intermetallic Mo6PtAl (space group Pm-3, no. 200) by DFT (r2SCAN) => V/N 15 Å³ per atom